Computed values

formula, symmetry, theory, incompressibility [GPa]
Zr₄Cr₂IrRh, P4/mmm, SevenNet-l3i5 (machine-learned potential), 142